When ZnScSe₂ (#123) is calculated with r2SCAN, the ΔHf is -1.2 eV/atom.

When CaRh₂GeP (#107) is calculated with HSE06, the ΔHf is -1.1 eV/atom.

We ran vdW-DF3-opt2 on Li₂InAlSe₄ (#82) and found that its ΔHf is -1.0 eV/atom.

When RbKHgP (#186) is calculated with r2SCAN, the ΔHf is -0.2 eV/atom.

When Cs₃Rb₂LiSb₂ (#166) is calculated with rev-vdW-DF2, the ΔHf is -0.5 eV/atom.

When NbCoSi (F-43m) is calculated with r2SCAN, the ΔHf is -0.6 eV/atom.

When AgMg2InO4 (I-42m) is calculated with PBEsol, the ΔHf is -1.7 eV/atom.

When Ru₂RhAl₃ (#65) is calculated with HSE06, the ΔHf is -1.1 eV/atom.

When Sr2OI2 (Ibam) is calculated with WC, the ΔHf is -2.5 eV/atom.

We ran MS2 on ScInAl₂N₄ (#10) (remark: doubtful: it includes the strain energy of another functional's geometry) and found that its ΔHf is -1.1 eV/atom.

When PtZnAgSb (#216) is calculated with r2SCAN, the ΔHf is 0.1 eV/atom.

We ran LDA on Nb₆IrRh (#200) and found that its ΔHf is -0.3 eV/atom.

We ran r2SCAN on KSc2NbO6 (R3) and found that its ΔHf is -3.2 eV/atom.

When ZrTiPSe₂ (#10) is calculated with vdW-DF3-opt1, the ΔHf is -1.3 eV/atom.

We ran HSE06 on YPt₅ (#216) and found that its ΔHf is -0.7 eV/atom.

When RbMg₄Sb₃ (#123) is calculated with WC, the ΔHf is -0.5 eV/atom.

When Au₂AgAl (#166) is calculated with BEEF-vdW, the ΔHf is -0.2 eV/atom.

When TiNi₂Al (#194) is calculated with SevenNet-0 (machine-learned potential), the ΔHf is -0.6 eV/atom.

We ran r2SCAN on ZrNiAuAl (#164) and found that its ΔHf is -0.6 eV/atom.

We ran PBEsol on Ge₈SSe₃Te₄ (#166) and found that its ΔHf is -0.2 eV/atom.

When Ag₆TeSe₆ (#166) is calculated with SevenNet-l3i5 (machine-learned potential), the ΔHf is 0.0 eV/atom.

When Sn₄As₇N (#146) is calculated with r2SCAN, the ΔHf is 0.1 eV/atom.

We ran SOGGA on MgLa₂SnO₆ (#148) and found that its ΔHf is -2.9 eV/atom.

When RbScZnBr₃Cl₃ (#1) is calculated with HSE06, the ΔHf is -1.8 eV/atom.

When Pt₂AgZn (#47) is calculated with r2SCAN, the ΔHf is -0.3 eV/atom.

We ran RPA@r²SCAN on V₃Cr (#71) and found that its ΔHf is 0.0 eV/atom.

We ran HSE06 on CaMgGa3 (I-4m2) and found that its ΔHf is -0.4 eV/atom.

We ran vdW-DF3-opt1 on ScLa₂Ga₃ (#123) and found that its ΔHf is -0.6 eV/atom.

We ran optB88-vdW on AlAsGeSe (#156) and found that its ΔHf is -0.5 eV/atom.

We ran HSE06 on Pb₄SSe₂Te (#123) (remark: doubtful: it includes the strain energy of another functional's geometry) and found that its ΔHf is -0.5 eV/atom.

When Rh₂Pd₃ (#139) is calculated with LDA (remark: doubtful: it includes the strain energy of another functional's geometry), the ΔHf is 0.1 eV/atom.

We ran MS0 on Ca₂Au₃Ga (#25) (remark: doubtful: it relaxed to a cell whose proportions differ from the given one's by over 8%) and found that its ΔHf is -0.8 eV/atom.